Computed values

formula, space group, system, theory, result, experiment
GaP, P42/mnm, -, HSE06, calculated VBM–CBM gap 1.85 eV, "GaP (phase not stated): band gap 2.26 eV (indirect, p-type)"
ZrAuGa, P63/mmc, -, LAK, N(E) within ~0.4 eV of E_F 0.637 states/eV per atom, -
tetragonal TiHfGe2O8, I-4, 1 + 1 superlattice, r2SCAN, atomic volume 9.9 A^3/atom, -
trigonal Pb2Sr, P-3m1, -, PBEsol, C44 22.34 GPa; Hill-averaged Poisson ratio 0.311; isotropic aggregate V_P 2.542 km/s; polycrystalline shear wave velocity 1.331 km/s; Debye characteristic temperature from elastic data 137.1 K, -